DFT results

formula  symmetry  system  method  remark  result
PdNi2  P-3m1  (11-20) surface, 6.5 Å film  DFT-PBEsol  -  electronic DOS in a window of about ±0.2 eV centered on the Fermi energy 1.766 states/eV per atom; spin polarisation of the electronic states near the Fermi level -74.78 %; maximum local spin moment 0.864 μ_B
NiPtFe  P3m1  (0001) biaxial strain, ε∥ = -1%  DFT-PBE  -  lattice parameter along the a axis 2.647 Å; c lattice constant 6.408 Å
Se  P3_121  substitutional Si atom, 1 out of 27  PBE+D3(BJ)  -  lattice parameter along the a axis 4.022 Å; c lattice constant 5.054 Å; ⟨dNN⟩ (dopant site, 2-fold coordination) 2.424 Å; relative variation of the volume per atom -3.380 %
ScGaO3  P3m1  two-dimensional structure, 1 layer thick  DFT-HSE06  -  calculated minimum vertical band gap 2.823 eV
SiGeN2O  P2_1  Sb at the Ge position, 1 out of 6  PET-OMat-S (machine-learned potential)  -  substitutional energy 3.01 eV
Al2CuCo  Pmn2_1  -  DFT-PBE  -  electronic DOS in a window of about ±0.2 eV centered on the Fermi energy 0.466 states/eV per atom
MoSnS4  P-6m2  neutral interstitial Sn, simulation box of 24 atoms  DFT-HSE06  doubtful  total spin magnetic moment of the cell 0.500 μ_B; maximum local spin moment 0.109 μ_B
Pb2STe  R-3m  (11-20) surface, 4.4 Å film  DFT-HSE06  -  calculated minimum vertical band gap 2.208 eV
Ga3InAl2N6  C2/m  -  r2SCAN+D3(BJ)  -  bulk modulus 245 GPa
AgMg2Li  Fm-3m  (110) surface, film thickness 9.4 Å  DFT-PBEsol  -  vacuum work function 3.93 eV
B2 RhFe  -  (110) surface, film thickness 8.5 Å  optB88-vdW  -  magnetic moment per atom 2.09 μ_B/atom
BiSbTe3  -  neutral Te on the Sb site in a sheet, simulation box of 20 atoms  r2SCAN+rVV10  -  calculated width of the largest electronic gap close to EF 0.364 eV; calculated ε(lowest unoccupied) − ε(highest occupied) 0.000 eV
SnIn3Cu4  Pmm2  -  DFT (LDA)  -  electronic DOS in a window of about ±0.4 eV centered on the Fermi energy 0.335 states/eV per atom
alpha-LiAlO2  R-3m  neutral F interstitial, 28-atom cell  mBJ  -  total spin magnetic moment of the cell 1 μ_B; maximum local spin moment 0.524 μ_B
Ge3P4  P63/m  -  DFT-PBE  -  ΔHf 0.23 eV per atom
H4MnO2Br2  C2/m  -  DFT-PBE  -  maximum local spin moment 4.370 μ_B